DFT results

According to HSE06-D3(BJ)//r2SCAN+rVV10, the reaction Y(C2H5)* + 2 F* → Y vacancy + YF2(C2H5)(g) at a top Y atom (originally bonded to 8 F) on (010)-oriented YF3 surface (1.66 nm² supercell) (remark: not checked against measurements) has an energy cost of releasing the etch product from the surface into the gas phase of 5.81 eV.
At the ωB97M-V//r2SCAN+rVV10 level, the reaction Sn(CH3)3* + F* → Sn vacancy + SnF(CH3)3(g) at a top Sn atom (originally bonded to 6 F) on (001)-oriented SnF4 surface (1.65 nm² supercell) (remark: not checked against measurements; a state may be metastable) shows an energy cost of releasing the etch product from the surface into the gas phase of 2.47 eV.